Simulation summary

As2 Be1 (C2/c) | r2SCAN | bulk modulus K: 77 GPa